rhombohedral AlInGa2O6 (R3); WC; calculated E_gap: 2.6 eV
monoclinic Mg3Cd4HgSe8 (Pm), under biaxial strain of +2% in the (010) plane, other dimensions fixed; B3LYP; calculated E_gap: 2.1 eV
trigonal Ru2Pd5Ge2Si2 (P3m1), using the Ru2Ni5Ge2Si2 cell parameters; GGA-PBEsol; calculated E_gap: 0.0 eV
cubic AuGaAl (F-43m); GGA-PBE; calculated E_gap: 0.0 eV
trigonal ZnGe2ZrO5 (P3m1); r2SCAN+rVV10; calculated E_gap: 0.4 eV
SiO2 (Fd-3m), +2% biaxial strain in the (110) plane; HSE; calculated E_gap: 6.9 eV; vs observed: unstrained SiO2 (phase not stated): band gap 9.0 eV (indirect)
WMo2S6 (Cm), -1.5% biaxial strain in the (001) plane; PBE0@PBE; calculated E_gap: 2.1 eV
3C-silicon carbide (F-43m), under uniaxial strain of +3% in the [110] direction, other dimensions fixed; HSE06@PBE; calculated E_gap: 2.1 eV; vs observed: unstrained SiC (3C, F-43m): band gap 2.2 eV (298 K)
hexagonal SbVAs2F2 (P-6m2), using the SbNbAs2F2 cell parameters; LDA+U; calculated E_gap: 0.0 eV
HfSSe (P2/m), +3% biaxial strain in the (100) plane; B3LYP; calculated E_gap: 1.8 eV
InGaSe3, sheet, +2% uniaxial strain in its plane, at right angles to a shortest lattice vector, other dimensions held; DFT-LDA; calculated E_gap: 0.2 eV
trigonal AlBP2 (P3m1); HSE; calculated E_gap: 1.3 eV
rhombohedral IGZO (R3m); RPBE; calculated E_gap: 1.5 eV; vs observed: InGaZnO4 (phase not stated): band gap 3.4 eV
Li2TaNbO6 (R3); PBE0; calculated E_gap: 5.7 eV
monoclinic HfMoO5 (Pm); GGA-PBE; calculated E_gap: 0.6 eV
ZnSnTe2 (P-6m2); r²SCAN (remark: doubtful); calculated E_gap: 0.4 eV